DFT results

1. m-hafnia, C interstitial, net magnetization 1 μB (q = -3), 0 μB (q = -4), metastable geometry for q = -4: DD-r2SCAN (remark: one charge is never the lowest (negative U); the same atoms are lower as another defect) mass-weighted displacement ΔQ between charge states -3 and -4 7.90 amu^½ Å, largest single-atom relaxation between charge states -3 and -4 0.47 Å